r²SCAN run on monoclinic LaKSiS4 (#4), Pb incorporated on the K sublattice, sublattice concentration 1/4 finished: lattice constant a = 6.657 Å, lattice constant b = 6.618 Å, lattice constant c = 8.691 Å, mean distance from the doped site to its 8 nearest neighbours = 3.339 Å, change in volume per atom = -0.110 %
r²SCAN run on YRuIrSi2 (I-4m2) finished: lattice constant a = 4.116 Å, lattice constant c = 9.712 Å
r²SCAN run on ReB2-type WB2 (P63/mmc), S substituting for B, 1 in 16 finished: lattice constant a = 2.951 Å, lattice constant c = 7.765 Å, mean distance from the doped site to its 3 nearest neighbours = 1.989 Å, change in volume per atom = 2.208 %
r²SCAN run on tetragonal Rh4TiMg3 (#123), Au incorporated on the Rh sublattice, sublattice concentration 1/16 finished: lattice constant a = 4.355 Å, lattice constant c = 6.208 Å, mean distance from the doped site to its 14 nearest neighbours = 2.880 Å, change in volume per atom = 0.868 %
r²SCAN run on trigonal In2Pd4Ti3 (#164) finished: lattice constant a = 4.495 Å, lattice constant c = 8.500 Å, density = 8.920 g/cm³, mean distance to the nearest neighbour = 2.718 Å, shortest distance between two atoms = 2.714 Å
r²SCAN run on rhombohedral ordered Ga1.5Al0.5NP (#160), C incorporated on the N sublattice (next to 4 Ga), 12.5% C doping finished: lattice constant a = 3.494 Å, lattice constant c = 35.25 Å, mean distance from the doped site to its 4 nearest neighbours = 2.023 Å, change in volume per atom = -0.267 %
r²SCAN run on CaYAgIn (F-43m) finished: lattice constant a = 7.446 Å
HSE06 run on hexagonal strontium oxychloride (Sr4OCl6) (#186), K incorporated on the Sr sublattice (10-fold site), sublattice concentration 1/16 finished: lattice constant a = 9.558 Å, lattice constant c = 7.253 Å, mean distance from the doped site to its nearest neighbour = 2.741 Å, change in volume per atom = 0.892 %
r²SCAN run on trigonal Cd2MgSeTe2 (#156) finished: lattice constant a = 4.508 Å, lattice constant c = 22.07 Å
r²SCAN run on CsSrF3 (R-3c) finished: lattice constant a = 6.747 Å, lattice constant c = 16.32 Å
r2SCAN+D3(BJ) run on hexagonal Mo2WZrS8 (#187), Se incorporated on the S sublattice (site 1 of 4), sublattice concentration 1/24 finished: lattice constant a = 3.265 Å, lattice constant c = 24.77 Å, mean distance from the doped site to its 3 nearest neighbours = 2.539 Å, change in volume per atom = 0.731 %
r2SCAN+D3(BJ) run on monoclinic ordered InSe0.5S0.5 (#10), P incorporated on the S sublattice, sublattice concentration 1/8 (remark: doubtful: a label or description may not fit the structure that was computed) finished: lattice constant a = 4.437 Å, lattice constant b = 4.029 Å, lattice constant c = 10.99 Å
r²SCAN run on cubic MoBaO3, Ti incorporated on the Ba sublattice, sublattice concentration 1/8 (remark: doubtful: the cell's symmetry or starting geometry may have kept it from a lower structure) finished: lattice constant a = 4.020 Å, mean distance from the doped site to its 12 nearest neighbours = 2.786 Å, change in volume per atom = -1.330 %
r²SCAN run on Ti4AlN2O (Amm2) finished: lattice constant a = 11.84 Å, lattice constant b = 2.983 Å, lattice constant c = 5.171 Å, density = 4.774 g/cm³, mean distance to the nearest neighbour = 2.178 Å, mean distance from N to its 6 nearest neighbours = 2.062 Å
HSE06 run on MgLa2ZrO6 (P21/c) finished: lattice constant a = 5.652 Å, lattice constant b = 5.782 Å, lattice constant c = 9.834 Å, density = 6.156 g/cm³, mean distance to the nearest neighbour = 2.146 Å, β of the conventional cell = 124.8 °
r²SCAN run on Cu2MnSiSe4 (Pmn21), Ga substituting for Si, 1 in 4 finished: lattice constant a = 7.903 Å, lattice constant b = 6.774 Å, lattice constant c = 6.519 Å, mean distance from the doped site to its 4 nearest neighbours = 2.408 Å, change in volume per atom = 0.591 %